| compound | case | theory | remark | result |
|---|---|---|---|---|
| gaseous NiCl2(NH3) | name: amminedichloronickel | r2SCAN-D4//ωB97X-D3(BJ) | not checked against measurements; a ground state's spin is unsure | adiabatic ionisation energy 9.67 eV |
| gaseous GeF3Cl | name: chlorotrifluorogermane | B2GP-PLYP-D3(BJ)//ωB97X-D3(BJ) | not checked against measurements | adiabatic ionisation energy 12.63 eV; electron affinity at the fixed neutral geometry 0.21 eV; EA (adiabatic) 1.63 eV; anion vertical electron detachment energy (VEDE) 3.67 eV |
| gaseous BMe2Cl | name: chlorodimethylborane | r2SCAN-D4//ωB97X-D3(BJ) | - | adiabatic ionisation energy 9.93 eV |
| gaseous C2F3O (SMILES F[C]1OC1(F)F) | - | ωB97M-V//ωB97X-D3(BJ) | not checked against measurements | adiabatic ionisation energy to the rearranged cation 7.80 eV |
| gaseous SiF(SMe) | name: fluoro(methanethiolato)silicon | ωB97M-V//ωB97X-D3(BJ) | not checked against measurements | adiabatic ionisation energy 9.05 eV |
| gaseous CH2FCHF2 | name: 1,1,2-trifluoroethane | r2SCAN-D4//ωB97X-D3(BJ) | - | adiabatic ionisation energy 11.03 eV |
| gaseous TiCl3(NHtBu) | name: (tert-butylamido)trichlorotitanium | r2SCAN-D4//ωB97X-D3(BJ) | not checked against measurements; the ion is at best metastable | adiabatic ionisation energy 8.66 eV |
| gaseous Al(OH)2 | name: dihydroxoaluminium | CCSD(T)//ωB97X-D3(BJ) | not checked against measurements; a structure keeps a stray imaginary mode | adiabatic ionisation energy 7.25 eV |
| gaseous SiH2ClI | name: chloroiodosilane | r2SCAN-D4//ωB97X-D3(BJ) | - | adiabatic ionisation energy 9.62 eV |
| gaseous SiF(NEtMe) | name: (ethylmethylamido)fluorosilicon | ωB97M-V//ωB97X-D3(BJ) | not checked against measurements | adiabatic ionisation energy 8.62 eV |
| gaseous NHCl2 | name: dichloroamine | r2SCAN-D4//ωB97X-D3(BJ) | not checked against measurements | adiabatic ionisation energy 9.31 eV; adiabatic electron affinity (anion is a weakly bound complex of fragments) 2.46 eV; VDE of the anion (dissociated into weakly bound fragments) 4.02 eV |
| gaseous Os(OH)2 | name: dihydroxoosmium | CCSD(T)//ωB97X-D3(BJ) | not checked against measurements; a ground state's spin is unsure | adiabatic ionisation energy 8.06 eV |
| gaseous GeCl2(NEt2) | name: dichloro(diethylamido)germanium | r2SCAN-D4//ωB97X-D3(BJ) | not checked against measurements; the ion is at best metastable | adiabatic ionisation energy 7.33 eV |
| gaseous ZnEtI | name: ethyliodozinc | CCSD(T)//ωB97X-D3(BJ) | not checked against measurements | adiabatic ionisation energy 9.17 eV; EA (adiabatic) 0.40 eV |
| gaseous GeBr2I2 | name: dibromodiiodogermane | CCSD(T)//ωB97X-D3(BJ) | not checked against measurements | adiabatic ionisation energy 9.41 eV; EA (adiabatic) 2.44 eV |
| gaseous Co(SiH3)(CO)2 | name: dicarbonyl(silyl)cobalt | CCSD(T)//ωB97X-D3(BJ) | not checked against measurements; a ground state's spin is unsure; spin-contaminated | adiabatic ionisation energy to the rearranged cation 6.92 eV; EA (adiabatic) 2.08 eV |